| compound | space group | functional | average DOS within approximately ±0.2 eV of the Fermi level [states/eV per atom] |
|---|---|---|---|
| Cs3O4F | I4/mmm, No. 139 | HSEsol | 1.030 |